Calculated properties

Q: What does PET-OMat-S (machine-learned potential) give for PtAl4Si [No. 123] (remark: without LO-TO splitting)?
A: The highest zone-center phonon is 314 cm⁻¹.

Q: What does PET-OMat-S (machine-learned potential) give for PtAg3 [Pm-3m] (remark: without LO-TO splitting)?
A: The highest zone-center phonon is 172 cm⁻¹.

Task: estimate the SevenNet-l3i5 (machine-learned potential) result for Ta4MoSi3 [No. 140] (remark: without LO-TO splitting).
Answer: highest zone-center phonon 420 cm⁻¹

Q: What does PET-OMat-S (machine-learned potential) give for IrNi3Au6Al2 [No. 156] (remark: without LO-TO splitting)?
A: The highest zone-center phonon is 318 cm⁻¹.

Task: estimate the PET-OMat-S (machine-learned potential) result for TiCr3C2N2 [No. 12] (remark: without LO-TO splitting).
Answer: highest zone-center phonon 695 cm⁻¹

Q: What does SevenNet-0 (machine-learned potential) give for SrAg4Zn [No. 187] (remark: without LO-TO splitting)?
A: The highest zone-center phonon is 166 cm⁻¹.

Task: estimate the PBEsol result for BaPd3Ge [No. 74] (remark: without LO-TO splitting).
Answer: highest zone-center phonon 283 cm⁻¹

Q: What does PET-OMAD-S (machine-learned potential) give for Li2CdGeSe2Te2 [No. 42] (remark: without LO-TO splitting)?
A: The highest zone-center phonon is 385 cm⁻¹.

Task: estimate the MACE-MPA-0 (machine-learned potential) result for CaBiS2Br [No. 12] (remark: without LO-TO splitting).
Answer: highest zone-center phonon 305 cm⁻¹

Q: What does r2SCAN give for a nanosheet of B2NSb (+2.25% in-plane biaxial strain) (remark: without LO-TO splitting)?
A: The highest zone-center phonon is 1089 cm⁻¹.

Q: What does rVV10 give for C6H4BrNO [No. 4] (P = 3 GPa) (remark: without LO-TO splitting)?
A: The highest zone-center phonon is 3182 cm⁻¹.

Q: What does MACE-MPA-0 (machine-learned potential) give for MoNi4Pd2Zn [No. 115] (remark: without LO-TO splitting)?
A: The highest zone-center phonon is 229 cm⁻¹.

Task: estimate the PBEsol result for LaCdPO [No. 166] (remark: without LO-TO splitting).
Answer: highest zone-center phonon 435 cm⁻¹

Task: estimate the PBEsol result for Ti3Ir [Immm] (remark: without LO-TO splitting).
Answer: highest zone-center phonon 301 cm⁻¹

Task: estimate the MACE-MPA-0 (machine-learned potential) result for Hf3V2C2N3 [R3m] (remark: without LO-TO splitting).
Answer: highest zone-center phonon 576 cm⁻¹

Q: What does EAM (force field) give for TaW4Mo4 [No. 139] (remark: without LO-TO splitting)?
A: The highest zone-center phonon is 246 cm⁻¹.